Calculated properties

With r²SCAN, we obtain for Zr3Ti3Zn2Si (P-62m) a formation energy of -0.38 eV/atom.
Calculations on CdAuCuSiTe4 (I-4) with PET-OMAD-S (machine-learned potential) yield a formation energy of -0.08 eV/atom.